Calculated properties

Ru2RhPt [P3m1], -1.2% uniaxial strain along [1-100]; SevenNet-0 (machine-learned potential); E_strain 0.998 meV/atom; axial stress under uniaxial loading (tensile positive) -1.781 GPa
rocksalt EuS, +1.6% [111] uniaxial strain, lateral dimensions fixed; PET-OMat-S (machine-learned potential); E_strain 1.688 meV/atom; axial stress under uniaxial loading (tensile positive) 1.349 GPa
alpha-Ga2O3 [R-3c], +2.4% biaxial strain in the (0001) plane; DFT-PBEsol; E_strain 15.45 meV/atom; average in-plane stress (σ_xx + σ_yy)/2 (tensile > 0) 10.31 GPa
zinc-blende CdSe [F-43m], +1.5% biaxial strain in the (111) plane, other dimensions held; PBE+D3(BJ); E_strain 4.377 meV/atom; average in-plane stress (σ_xx + σ_yy)/2 (tensile > 0) 1.656 GPa
InGaAs2 [P3m1], -1.5% biaxial strain in the (0001) plane; PET-OMat-S (machine-learned potential); E_strain 4.587 meV/atom; average in-plane stress (σ_xx + σ_yy)/2 (tensile > 0) -1.909 GPa
cubic ZnS, ε_biax = +0.75% in the (110) plane; DFT-PBEsol; E_strain 0.851 meV/atom; average in-plane stress (σ_xx + σ_yy)/2 (tensile > 0) 1.092 GPa
Ta2Nb2WC5 [R-3m], +1% biaxial strain in the (0001) plane; PET-MAD-S 1.6 (machine-learned potential); E_strain 2.509 meV/atom; average in-plane stress (σ_xx + σ_yy)/2 (tensile > 0) 3.596 GPa
Lu2 Mg1 S4 [#227], ε_biax = +3.6% in the (001) plane; PET-OMat-S (machine-learned potential); E_strain 13.93 meV/atom; average in-plane stress (σ_xx + σ_yy)/2 (tensile > 0) 2.593 GPa